Calculated properties

Q: What does r2SCAN give for Si: silicon with 1 Ga, 1 N and 2 H added, and 1 Si removed, structure c40603?
A: The energy relative to the starting structure is -3.65 eV.